Calculated properties

Crystal	Space group	Case	Method	Remark	Result
4H-SiC	P63mc	vanadium (V, which isn't a vacancy) on Si's site next to interstitial C, 4H polytype, charge 0, Cs symmetry, local vibrational mode: the 3rd highest of 3, mostly of atoms other than the defect's C, in a phonon gap	RPBE at r²SCAN's lattice	its lab check passed, but had no case like this	wave number within the harmonic approximation 654 cm⁻¹
amorphous In-Ga-Zn oxide (In:Ga:Zn = 3:2:1)	-	Zn atom (bonded to 3 O; to 4 O without the defect; 2.51 Å from the defect) at an O vacancy (charge 0; the missing O was bonded to 1 In, 1 Ga and 2 Zn; nearest metals Ga at 1.7 Å, Zn at 2.0 Å, In at 2.4 Å, Zn at 2.5 Å and Ga at 3.2 Å)	r2SCAN	such values missed their lab check; a learned potential made the glass	⁶⁷Zn quadrupole coupling C_Q (eQV_zz/h) 52.4 MHz; electric-field-gradient (EFG) asymmetry η 0.22
an adatom of N on free-standing monolayer 1T-ZrSe2	-	-	r²SCAN+rVV10	the same atoms are lower as another defect; not checked against measurements	binding energy of the free neutral atom to the sheet (positive if bound) 1.80 eV
β-Si3N4(0001) with 6.0 NH2 and 6.0 NH per nm²	-	band of the N-H stretch of NH bonded to two Si (one mode per cell) at the reacting site before the step N-HfCl(NH2)2* + NH3 → N-Hf(NH2)3* + HCl (earlier: HfCl4 binds at N-H and loses Cl as HCl, then NH3 replaces the grafted group's Cl with NH2, releasing HCl (twice)), 1.5 nm² cell	rev-vdW-DF2	-	mean length of the bonds involved in the stretch 1.028 Å
unsupported (111) thin film of fluorite-structured CeO₂ (Fm-3m) with 5 cation layers	-	with 3 × (O replaced by NH) on each face per 51 Å² cell	LDA on r²SCAN+rVV10 geometries	not checked against measurements	surface energy σ (mean of both faces, relative to the crystal and free NH3 and H2O at 0 K) 2.3 J/m2; energy relative to the bulk cubic (fluorite, Fm-3m) phase and free NH3 and H2O at 0 K 717.1 meV per cation; ΔE per O → NH substitution vs. the bare slab (NH₃ in, H₂O out, negative if favorable) 1.309 eV
IrAl(110)/w-AlN(0001)/IrAl(110) heterostructure under short-circuit boundary conditions	-	8 cation planes thick, CsCl-type IrAl strained to fit the film, abrupt single-domain model, polarized from bottom to top, with one N vacancy in the outermost layer at the top interface, one per 83 Å², neutral cell	PBEsol with a finer k-mesh on r²SCAN+rVV10 geometries	not checked against measurements; the electrode is strained by up to 5.8%	uncorrected energy cost of creating a vacancy, taking N₂ at 0 K as the reference state 2.95 eV
fluorinated (1̄11) surface of monoclinic HfO₂ with 18.3 fluorine atoms per square nanometer	-	recoil ejection of O from the surface, kick along the outward normal to the O atom, which has 4 O-Hf bonds to the surface and lies 2.94 Å below the highest atom, 1.31 nm² cell at 0 K, one trajectory after a recoil of 18.95 eV	r²SCAN molecular dynamics	-	atomic-sphere-projected spin magnetic moment of the oxygen at 3.61 fs into the trajectory 0.00 μ_B; atomic-sphere-projected spin magnetic moment of the oxygen at 7.53 fs into the trajectory 0.00 μ_B; atomic-sphere-projected spin magnetic moment of the oxygen at 11.42 fs into the trajectory 0.27 μ_B; atomic-sphere-projected spin magnetic moment of the oxygen at 17.45 fs into the trajectory 0.29 μ_B; atomic-sphere-projected spin magnetic moment of the oxygen at 24.92 fs into the trajectory 1.03 μ_B; atomic-sphere-projected spin magnetic moment of the oxygen at 35.44 fs into the trajectory 1.27 μ_B
elementary step Ir(acac)(CO)₂* → Ir(CH₃C(O)CC(CH₃)O)(CO)₂* + H* on C₂H₅-precovered Ir(111) (5.0 C₂H₅/nm²)	-	1.61 nm² cell, acac: acetylacetonate	harmonic transition-state theory on RPBE//rev-vdW-DF2	the barrier may be too low, as DFT didn't follow the whole path; DFT didn't follow the whole path; may be too fast, as any rise to the separated fragments isn't counted; the reactant is unbound in this method, so this means little	log₁₀ of the forward rate constant kf (s⁻¹) at 200 °C -4.0; log₁₀ of the forward rate constant kf (s⁻¹) at 300 °C -0.8; log₁₀ of the forward rate constant kf (s⁻¹) at 400 °C 1.5